First-principles data

At the PBEsol level, Si: the Si(001) surface with 1 Al and 3 H added, structure 885743 shows a net change in energy since the start of -1.66 eV.